First-principles data

LaPSZn in R-3m by PET-MAD-S 1.6 (machine-learned potential) -> bulk modulus B<sub>0</sub> 50 GPa
Ir<sub>3</sub>CuN (iridium copper nitride) in Pm-3m by r2SCAN -> bulk modulus B<sub>0</sub> 280 GPa